First-principles data

* amorphous InGaZnO4 (a-InGaZnO4), O atom (bonded to 1 In, 1 Ga and 2 Zn; to 1 Ga and 2 Zn without the defect; 3.64 Å from the defect) at an O vacancy holding one H (charge -1; as H on metal; the missing O was bonded to 1 In, 2 Ga and 1 Zn; nearest metals Ga at 1.8 Å, Ga at 2.1 Å, In at 2.3 Å, Zn at 2.4 Å and In at 3.7 Å): r2SCAN (remark: not checked against measurements; a learned potential made the glass; metals trap two of the electrons, and in HSE06 such forms are almost never as stable as charge +1; without the cell's charged background, about 0.2 eV higher per unit of positive charge; with the core hole its sign may differ) initial-state O 1s core-level binding energy shift relative to the O average in the defect-free film 0.12 eV, initial-state oxygen 1s core-electron binding energy minus that of the same atom without the defect 0.70 eV